formula & space group & system & functional & N(E) within ~0.4 eV of E$_{F}$ [states/eV per atom] \\
\hline
Mg9LaY2 & R-3m & K substituting for La, 1 in 4 & DFT-HSE06 & 0.678 \\
Hf3ZrBi2P2 & P3m1 & Ta substituting for Zr, 1 in 4 & r2SCAN+SOC & 0.260 \\
TiPd4Al3 & R-3m & Sn substituting for Al (site 1 of 2), 1 in 12 & DFT-HSE06 & 0.362 \\
AlTi$_{4}$C$_{3}$ & No. 194 & hafnium substituting for titanium (3-fold site), 12.5% Hf & vdW-DF3-opt1 & 0.283 \\